Relaxed structures from a DFT study of Ag on Zr's site at the prismatic ⟨a⟩ edge dislocation in Zr (P63/mmc)

They can include metastable forms and reference structures, such as a clean host or a free molecule. Learned potentials proposed many of the starting structures, and made any amorphous part.

The defect in the dipole's cell (AgZr647), relaxed in PBEsol with the first 416 atoms held:
648
Lattice="42.8226 0 0 1.4974 33.2304 0 0 0 10.2462" pbc="T T T"
Zr 35.514 1.585 0.002
Zr 22.397 1.718 0.001
Zr 38.797 1.658 0.001
Zr 19.105 1.843 0.001
Zr 42.098 1.768 0.001
Zr 2.595 1.905 0.001
Zr 5.899 1.98 0.001
Zr 9.207 1.999 0
Zr 12.515 1.992 0
Zr 15.815 1.95 0.001
Zr 27.325 4.314 0.002
Zr 30.59 4.271 0.002
Zr 33.858 4.281 0.002
Zr 37.131 4.336 0.002
Zr 24.057 4.397 0.002
Zr 40.414 4.427 0.001
Zr 20.778 4.509 0.001
Zr 0.894 4.551 0.001
Zr 17.471 4.646 0.001
Zr 4.231 4.682 0.001
Zr 7.544 4.727 0
Zr 10.853 4.735 0
Zr 14.162 4.714 0.001
Zr 28.981 7.032 0.002
Zr 32.212 7.011 0.002
Zr 35.45 7.041 0.002
Zr 25.745 7.098 0.002
Zr 38.702 7.116 0.001
Zr 22.488 7.199 0.002
Zr 41.988 7.227 0.001
Zr 19.185 7.325 0.002
Zr 2.51 7.369 0
Zr 5.886 7.537 -0.001
Zr 15.815 7.493 0.002
Zr 9.193 7.571 0
Zr 12.492 7.559 0
Zr 27.467 9.833 0.002
Zr 30.615 9.784 0.002
Zr 33.768 9.786 0.002
Zr 36.917 9.84 0.002
Zr 24.33 9.92 0.002
Zr 40.05 9.937 0.001
Zr 21.213 10.041 0.002
Zr 43.151 10.082 0
Zr 18.153 10.219 0.001
Zr 3.355 10.304 0
Zr 6.324 10.525 0
Zr 15.158 10.459 0
Zr 9.267 10.57 -0.001
Zr 12.204 10.558 0.001
Zr 41.447 12.831 0.001
Zr 1.659 13.036 0
Zr 19.847 12.976 0.001
Zr 4.687 13.236 0
Zr 16.818 13.181 0.001
Zr 7.727 13.33 0
Zr 10.751 13.344 0
Zr 13.777 13.309 0.001
Zr 42.86 15.772 0.001
Zr 18.414 15.911 0.001
Zr 3.085 15.954 0
Zr 15.351 16.044 0
Zr 6.154 16.076 0
Zr 9.221 16.135 0
Zr 12.281 16.124 0
Zr 1.485 18.677 0.001
Zr 4.565 18.797 0
Zr 16.923 18.771 0
Zr 7.654 18.88 0
Zr 10.747 18.906 0
Zr 13.839 18.861 0
Zr 2.952 21.513 0.001
Zr 6.061 21.604 0
Zr 12.302 21.647 0
Zr 15.416 21.59 0
Zr 9.18 21.653 0
Zr 1.312 24.213 0.001
Zr 4.434 24.31 0.001
Zr 17.028 24.303 0
Zr 7.579 24.374 0
Zr 10.735 24.395 0
Zr 13.888 24.37 0
Zr 2.624 26.989 0.001
Zr 5.873 27.066 0.001
Zr 9.109 27.109 0
Zr 12.341 27.111 0
Zr 15.57 27.069 0
Zr 43.692 29.613 0.001
Zr 4.163 29.723 0.001
Zr 17.263 29.738 0
Zr 7.441 29.791 0
Zr 10.717 29.817 0
Zr 13.992 29.8 0
Zr 41.984 32.232 0.001
Zr 22.217 32.285 0.001
Zr 2.478 32.367 0.001
Zr 18.929 32.405 0.001
Zr 5.774 32.464 0.001
Zr 9.064 32.509 0
Zr 12.359 32.514 0
Zr 15.648 32.483 0.001
Zr 37.167 0.782 2.563
Zr 20.722 0.927 2.562
Zr 40.465 0.885 2.563
Zr 0.959 1.019 2.562
Zr 17.437 1.04 2.562
Zr 4.252 1.104 2.562
Zr 7.548 1.144 2.562
Zr 10.858 1.146 2.562
Zr 14.158 1.115 2.562
Zr 28.945 3.427 2.563
Zr 32.221 3.416 2.563
Zr 35.497 3.45 2.563
Zr 25.674 3.481 2.563
Zr 38.778 3.525 2.563
Zr 22.4 3.577 2.563
Zr 42.074 3.641 2.563
Zr 19.111 3.702 2.562
Zr 2.565 3.772 2.562
Zr 5.868 3.815 2.562
Zr 9.192 3.811 2.562
Zr 12.52 3.81 2.562
Zr 15.829 3.793 2.562
Zr 30.59 6.118 2.563
Zr 33.822 6.127 2.563
Zr 24.126 6.227 2.563
Zr 27.36 6.154 2.563
Zr 37.06 6.177 2.563
Zr 20.871 6.325 2.563
Zr 40.314 6.259 2.563
Zr 0.78 6.364 2.562
Zr 4.149 6.444 2.561
Zr 7.514 6.436 2.561
Zr 10.855 6.436 2.562
Zr 14.204 6.439 2.563
Zr 17.565 6.43 2.563
Zr 32.183 8.837 2.564
Zr 25.886 8.916 2.563
Zr 29.029 8.854 2.564
Zr 35.339 8.866 2.564
Zr 38.481 8.937 2.563
Zr 22.765 9.011 2.563
Zr 41.598 9.038 2.562
Zr 19.672 9.122 2.563
Zr 1.852 9.156 2.561
Zr 7.788 9.242 2.561
Zr 10.742 9.245 2.56
Zr 13.693 9.245 2.559
Zr 4.849 9.253 2.56
Zr 16.643 9.253 2.563
Zr 36.851 11.641 2.563
Zr 24.39 11.719 2.563
Zr 39.957 11.738 2.563
Zr 21.299 11.835 2.563
Zr 43.042 11.869 2.562
Zr 3.256 12.031 2.561
Zr 18.245 11.991 2.562
Zr 6.252 12.135 2.561
Zr 9.245 12.12 2.561
Zr 12.247 12.128 2.562
Zr 15.234 12.129 2.562
Zr 41.419 14.58 2.563
Zr 19.847 14.716 2.562
Zr 1.649 14.751 2.562
Zr 4.686 14.91 2.562
Zr 16.806 14.877 2.562
Zr 7.721 14.977 2.562
Zr 10.741 14.984 2.562
Zr 13.764 14.97 2.562
Zr 42.862 17.494 2.562
Zr 18.396 17.64 2.562
Zr 3.083 17.668 2.562
Zr 6.146 17.778 2.561
Zr 9.209 17.829 2.561
Zr 12.265 17.821 2.561
Zr 15.333 17.754 2.562
Zr 1.455 20.429 2.563
Zr 16.929 20.532 2.562
Zr 4.534 20.555 2.562
Zr 7.631 20.631 2.562
Zr 13.832 20.615 2.561
Zr 10.731 20.654 2.562
Zr 2.863 23.314 2.562
Zr 6 23.404 2.562
Zr 12.303 23.443 2.561
Zr 15.45 23.387 2.561
Zr 9.15 23.45 2.561
Zr 43.78 26.027 2.563
Zr 4.234 26.131 2.562
Zr 17.187 26.119 2.561
Zr 7.483 26.199 2.562
Zr 10.718 26.221 2.562
Zr 13.95 26.192 2.561
Zr 42.052 28.706 2.563
Zr 2.528 28.824 2.562
Zr 18.88 28.819 2.561
Zr 5.808 28.908 2.562
Zr 15.611 28.906 2.561
Zr 9.079 28.956 2.562
Zr 12.346 28.957 2.561
Zr 40.349 31.346 2.563
Zr 20.542 31.496 2.562
Zr 43.67 31.486 2.562
Zr 4.143 31.59 2.562
Zr 17.265 31.596 2.562
Zr 7.425 31.656 2.562
Zr 10.708 31.683 2.562
Zr 13.991 31.662 2.562
Zr 35.515 1.585 5.125
Zr 22.397 1.718 5.124
Zr 38.797 1.658 5.125
Zr 19.105 1.843 5.124
Zr 42.098 1.768 5.124
Zr 2.595 1.905 5.124
Zr 5.899 1.98 5.124
Zr 9.207 1.999 5.123
Zr 12.515 1.992 5.123
Zr 15.815 1.95 5.124
Zr 27.325 4.314 5.125
Zr 30.59 4.271 5.125
Zr 33.857 4.28 5.125
Zr 37.131 4.336 5.125
Zr 24.057 4.397 5.125
Zr 40.414 4.427 5.124
Zr 20.778 4.509 5.124
Zr 0.894 4.551 5.124
Zr 17.471 4.646 5.124
Zr 4.231 4.682 5.124
Zr 7.544 4.728 5.123
Zr 10.853 4.735 5.123
Zr 14.162 4.714 5.124
Zr 28.981 7.032 5.125
Zr 32.212 7.011 5.125
Zr 35.45 7.041 5.125
Zr 25.745 7.098 5.125
Zr 38.702 7.116 5.125
Zr 22.489 7.199 5.125
Zr 41.988 7.227 5.124
Zr 19.185 7.325 5.125
Zr 2.51 7.369 5.123
Zr 5.886 7.537 5.122
Zr 15.815 7.493 5.125
Zr 9.193 7.571 5.123
Zr 12.492 7.559 5.123
Zr 27.467 9.833 5.125
Zr 30.615 9.784 5.125
Zr 33.768 9.786 5.125
Zr 36.917 9.84 5.125
Zr 24.33 9.92 5.125
Zr 40.05 9.937 5.124
Zr 21.213 10.041 5.125
Zr 43.151 10.082 5.123
Zr 18.153 10.219 5.124
Zr 3.355 10.304 5.123
Zr 6.324 10.525 5.123
Zr 15.158 10.459 5.123
Zr 9.267 10.57 5.123
Zr 12.204 10.558 5.124
Zr 41.447 12.831 5.124
Zr 1.659 13.036 5.123
Zr 19.847 12.975 5.125
Zr 4.687 13.236 5.123
Zr 16.818 13.181 5.124
Zr 7.727 13.33 5.123
Zr 10.75 13.344 5.123
Zr 13.776 13.309 5.124
Zr 42.86 15.772 5.124
Zr 18.414 15.911 5.124
Zr 3.085 15.954 5.123
Zr 15.351 16.044 5.124
Zr 6.154 16.076 5.123
Zr 9.221 16.135 5.123
Zr 12.281 16.124 5.123
Zr 1.485 18.677 5.124
Zr 4.565 18.797 5.123
Zr 16.923 18.771 5.124
Zr 7.654 18.88 5.123
Zr 10.747 18.906 5.123
Zr 13.839 18.861 5.123
Zr 2.952 21.513 5.124
Zr 6.061 21.604 5.123
Zr 12.302 21.647 5.123
Zr 15.416 21.59 5.123
Zr 9.18 21.653 5.123
Zr 1.312 24.213 5.125
Zr 4.434 24.31 5.124
Zr 17.028 24.303 5.123
Zr 7.579 24.374 5.123
Zr 10.735 24.395 5.123
Zr 13.888 24.37 5.123
Zr 2.624 26.989 5.124
Zr 5.873 27.066 5.124
Zr 9.109 27.109 5.123
Zr 12.341 27.111 5.123
Zr 15.57 27.069 5.123
Zr 43.693 29.613 5.124
Zr 4.163 29.723 5.124
Zr 17.263 29.738 5.123
Zr 7.441 29.791 5.123
Zr 10.717 29.817 5.123
Zr 13.992 29.8 5.123
Zr 41.984 32.232 5.124
Zr 22.217 32.285 5.124
Zr 2.478 32.367 5.124
Zr 18.929 32.405 5.124
Zr 5.774 32.464 5.124
Zr 9.064 32.509 5.124
Zr 12.359 32.514 5.123
Zr 15.648 32.483 5.124
Zr 37.167 0.782 7.686
Zr 20.722 0.927 7.685
Zr 40.465 0.885 7.686
Zr 0.959 1.019 7.685
Zr 17.437 1.04 7.685
Zr 4.252 1.104 7.685
Zr 7.547 1.144 7.685
Zr 10.857 1.146 7.685
Zr 14.158 1.115 7.685
Zr 28.945 3.427 7.686
Zr 32.221 3.416 7.686
Zr 35.497 3.45 7.686
Zr 25.674 3.481 7.686
Zr 38.778 3.526 7.686
Zr 22.4 3.577 7.686
Zr 42.074 3.641 7.686
Zr 19.111 3.702 7.685
Zr 2.565 3.772 7.686
Zr 5.868 3.815 7.685
Zr 9.192 3.811 7.685
Zr 12.52 3.81 7.685
Zr 15.829 3.793 7.685
Zr 30.59 6.118 7.686
Zr 33.822 6.127 7.686
Zr 24.126 6.227 7.686
Zr 27.36 6.154 7.686
Zr 37.06 6.177 7.686
Zr 20.871 6.325 7.686
Zr 40.314 6.259 7.686
Zr 0.78 6.364 7.685
Zr 4.149 6.444 7.684
Zr 7.513 6.436 7.684
Zr 10.855 6.436 7.685
Zr 14.203 6.439 7.686
Zr 17.565 6.43 7.686
Zr 32.183 8.837 7.687
Zr 25.886 8.916 7.686
Zr 29.029 8.854 7.687
Zr 35.339 8.866 7.687
Zr 38.481 8.937 7.686
Zr 22.765 9.011 7.686
Zr 41.598 9.038 7.685
Zr 19.672 9.122 7.686
Zr 1.852 9.156 7.684
Zr 7.788 9.242 7.684
Zr 10.742 9.245 7.683
Zr 13.693 9.245 7.682
Zr 4.849 9.253 7.683
Zr 16.643 9.253 7.686
Zr 36.851 11.641 7.686
Zr 24.39 11.719 7.686
Zr 39.957 11.738 7.686
Zr 21.299 11.835 7.686
Zr 43.042 11.869 7.685
Zr 3.256 12.031 7.684
Zr 18.245 11.991 7.685
Zr 6.252 12.135 7.684
Zr 9.245 12.12 7.684
Zr 12.247 12.129 7.685
Zr 15.234 12.129 7.685
Zr 41.419 14.58 7.686
Zr 19.847 14.716 7.685
Zr 1.649 14.751 7.685
Zr 4.686 14.91 7.685
Zr 16.806 14.877 7.685
Zr 7.721 14.977 7.685
Zr 10.741 14.984 7.685
Zr 13.764 14.969 7.685
Zr 42.862 17.494 7.685
Zr 18.396 17.64 7.685
Zr 3.083 17.668 7.685
Zr 6.146 17.778 7.684
Zr 9.209 17.829 7.684
Zr 12.265 17.821 7.684
Zr 15.333 17.754 7.685
Zr 1.455 20.429 7.686
Zr 16.929 20.532 7.684
Zr 4.534 20.555 7.685
Zr 7.631 20.631 7.685
Zr 13.832 20.615 7.684
Zr 10.731 20.654 7.685
Zr 2.863 23.314 7.685
Zr 6 23.404 7.685
Zr 12.303 23.443 7.684
Zr 15.45 23.387 7.684
Zr 9.15 23.45 7.684
Zr 43.78 26.027 7.686
Zr 4.234 26.131 7.685
Zr 17.187 26.119 7.684
Zr 7.483 26.199 7.685
Zr 10.719 26.221 7.684
Zr 13.95 26.192 7.684
Zr 42.052 28.706 7.686
Zr 2.528 28.824 7.685
Zr 18.88 28.819 7.685
Zr 5.808 28.908 7.685
Zr 15.611 28.906 7.684
Zr 9.079 28.956 7.684
Zr 12.346 28.957 7.685
Zr 40.349 31.346 7.686
Zr 20.542 31.496 7.685
Zr 43.67 31.486 7.686
Zr 4.143 31.59 7.685
Zr 17.265 31.596 7.685
Zr 7.425 31.656 7.685
Zr 10.708 31.683 7.685
Zr 13.991 31.662 7.685
Zr 32.232 1.546 0.001
Zr 25.674 1.62 0.001
Zr 28.949 1.559 0.001
Zr 29.075 12.606 0.002
Zr 32.179 12.575 0.001
Zr 35.278 12.612 0.001
Zr 25.979 12.686 0.002
Zr 38.374 12.694 0.001
Zr 22.894 12.797 0.002
Zr 30.637 15.398 0.003
Zr 27.573 15.467 0
Zr 36.759 15.467 0.004
Zr 24.501 15.562 0.003
Zr 39.819 15.589 0.002
Zr 21.459 15.732 0.002
Zr 32.144 18.244 0.005
Zr 35.18 18.244 0.002
Zr 26.08 18.315 0.006
Zr 29.141 18.25 0.008
Zr 38.214 18.343 0.001
Zr 41.252 18.514 0
Zr 19.998 18.652 -0.001
Zr 21.605 21.379 0
Zr 42.685 21.39 0.002
Zr 18.517 21.498 0
Zr 26.276 23.952 0.038
Zr 35.029 23.982 0.048
Zr 37.998 23.975 0.018
Zr 23.244 24.095 0.007
Zr 41.03 24.098 0.003
Zr 20.151 24.205 0
Zr 28.774 26.765 0.016
Zr 32.121 26.764 0.012
Zr 35.476 26.784 0.002
Zr 38.839 26.784 0.001
Zr 22.069 26.892 0.004
Zr 42.172 26.884 0.004
Zr 18.808 26.991 0.001
Zr 27.12 29.416 0.002
Zr 33.767 29.402 0.004
Zr 37.09 29.414 0.003
Zr 23.833 29.503 0.001
Zr 40.384 29.48 0
Zr 20.539 29.638 0.001
Zr 28.788 32.1 0.001
Zr 32.091 32.074 0.001
Zr 35.399 32.085 0.002
Zr 38.69 32.141 0.001
Zr 25.506 32.171 0.002
Zr 30.637 21.186 0.123
Zr 27.291 0.738 2.562
Zr 30.581 0.714 2.563
Zr 33.876 0.726 2.563
Zr 24.011 0.809 2.562
Zr 27.494 11.632 2.563
Zr 30.61 11.583 2.563
Zr 33.733 11.585 2.563
Zr 32.161 14.327 2.563
Zr 29.065 14.364 2.563
Zr 35.25 14.37 2.563
Zr 25.984 14.451 2.562
Zr 38.34 14.456 2.563
Zr 22.903 14.558 2.562
Zr 30.62 17.107 2.563
Zr 33.68 17.11 2.562
Zr 27.55 17.186 2.563
Zr 36.75 17.186 2.563
Zr 24.48 17.301 2.562
Zr 39.816 17.314 2.563
Zr 21.437 17.476 2.562
Zr 29.093 19.926 2.563
Zr 32.16 19.894 2.563
Zr 35.158 19.919 2.562
Zr 26.073 20.034 2.562
Zr 38.2 20.04 2.563
Zr 23.053 20.231 2.562
Zr 41.226 20.243 2.563
Zr 20.01 20.412 2.562
Zr 27.83 22.711 2.562
Zr 33.45 22.656 2.563
Zr 36.481 22.748 2.563
Ag 30.642 22.808 2.563
Zr 24.777 22.97 2.562
Zr 39.502 22.977 2.564
Zr 21.71 23.168 2.561
Zr 42.564 23.182 2.563
Zr 18.59 23.296 2.561
Zr 27.144 25.712 2.562
Zr 30.488 25.663 2.562
Zr 33.799 25.687 2.562
Zr 37.099 25.729 2.564
Zr 23.772 25.89 2.561
Zr 40.459 25.891 2.564
Zr 20.453 26.012 2.561
Zr 28.797 28.511 2.563
Zr 32.086 28.499 2.562
Zr 35.414 28.517 2.563
Zr 25.479 28.565 2.562
Zr 38.729 28.568 2.563
Zr 22.16 28.709 2.562
Zr 30.429 31.232 2.563
Zr 33.737 31.232 2.563
Zr 27.131 31.265 2.563
Zr 37.049 31.263 2.563
Zr 23.838 31.369 2.562
Zr 30.637 21.185 5.003
Zr 32.232 1.546 5.125
Zr 25.674 1.62 5.125
Zr 28.949 1.559 5.125
Zr 29.075 12.606 5.124
Zr 32.179 12.575 5.124
Zr 35.278 12.612 5.125
Zr 25.979 12.685 5.124
Zr 38.374 12.694 5.125
Zr 22.894 12.796 5.125
Zr 30.637 15.398 5.123
Zr 33.689 15.409 5.128
Zr 27.573 15.467 5.126
Zr 36.759 15.467 5.123
Zr 24.501 15.562 5.122
Zr 39.819 15.589 5.124
Zr 21.459 15.731 5.123
Zr 29.142 18.25 5.117
Zr 32.144 18.243 5.121
Zr 35.179 18.244 5.123
Zr 26.081 18.315 5.12
Zr 38.214 18.344 5.125
Zr 23.05 18.488 5.127
Zr 41.252 18.514 5.125
Zr 19.998 18.652 5.125
Zr 27.647 21.044 5.135
Zr 33.641 21.067 5.127
Zr 36.627 21.093 5.127
Zr 24.649 21.213 5.134
Zr 39.633 21.231 5.129
Zr 21.605 21.379 5.123
Zr 42.685 21.39 5.124
Zr 18.518 21.498 5.123
Zr 26.276 23.951 5.086
Zr 35.029 23.983 5.078
Zr 37.998 23.975 5.111
Zr 23.244 24.095 5.116
Zr 41.03 24.098 5.125
Zr 20.151 24.205 5.123
Zr 25.397 26.774 5.125
Zr 28.776 26.765 5.109
Zr 32.122 26.764 5.113
Zr 35.476 26.784 5.125
Zr 38.839 26.784 5.127
Zr 22.069 26.892 5.12
Zr 42.173 26.884 5.123
Zr 18.808 26.991 5.122
Zr 27.12 29.416 5.123
Zr 30.435 29.41 5.13
Zr 33.767 29.402 5.122
Zr 37.09 29.414 5.123
Zr 23.833 29.502 5.124
Zr 40.385 29.48 5.126
Zr 20.539 29.638 5.123
Zr 28.788 32.1 5.124
Zr 32.091 32.075 5.125
Zr 35.399 32.085 5.124
Zr 38.691 32.141 5.125
Zr 25.506 32.171 5.124
Zr 29.154 23.972 5.212
Zr 32.126 23.967 5.167
Zr 27.29 0.735 7.686
Zr 30.583 0.71 7.686
Zr 33.877 0.723 7.686
Zr 24.01 0.807 7.685
Zr 27.493 11.63 7.686
Zr 30.61 11.58 7.686
Zr 33.734 11.584 7.686
Zr 32.162 14.326 7.686
Zr 25.981 14.449 7.686
Zr 29.063 14.361 7.686
Zr 35.254 14.371 7.686
Zr 38.341 14.456 7.686
Zr 22.902 14.556 7.685
Zr 30.619 17.097 7.686
Zr 33.676 17.12 7.686
Zr 27.556 17.185 7.686
Zr 36.748 17.176 7.686
Zr 24.485 17.286 7.686
Zr 39.815 17.312 7.686
Zr 21.438 17.47 7.685
Zr 29.152 19.903 7.685
Zr 32.1 19.901 7.686
Zr 35.153 19.918 7.686
Zr 26.077 20.009 7.685
Zr 38.201 20.035 7.686
Zr 23.046 20.229 7.685
Zr 41.229 20.249 7.686
Zr 20.008 20.415 7.685
Zr 27.692 22.708 7.686
Zr 30.656 22.67 7.685
Zr 33.604 22.657 7.686
Zr 36.526 22.75 7.686
Zr 24.753 23.008 7.685
Zr 39.499 22.996 7.687
Zr 21.707 23.173 7.684
Zr 42.563 23.181 7.686
Zr 18.588 23.296 7.684
Zr 33.767 25.643 7.686
Zr 27.166 25.675 7.685
Zr 30.473 25.686 7.686
Zr 37.092 25.716 7.687
Zr 23.74 25.895 7.684
Zr 40.468 25.898 7.687
Zr 20.447 26.017 7.684
Zr 28.776 28.495 7.686
Zr 32.111 28.482 7.686
Zr 35.412 28.5 7.686
Zr 25.475 28.559 7.685
Zr 38.723 28.562 7.686
Zr 22.158 28.706 7.685
Zr 30.431 31.23 7.686
Zr 33.742 31.224 7.686
Zr 27.128 31.261 7.686
Zr 37.047 31.256 7.686
Zr 23.837 31.367 7.685
Zr 33.689 15.41 10.244
Zr 23.05 18.488 10.244
Zr 27.647 21.044 10.237
Zr 33.642 21.067 10.245
Zr 36.628 21.092 10.245
Zr 24.65 21.213 10.236
Zr 39.634 21.231 10.244
Zr 29.155 23.972 10.16
Zr 32.127 23.967 10.206
Zr 25.397 26.775 10.245
Zr 30.435 29.41 10.242
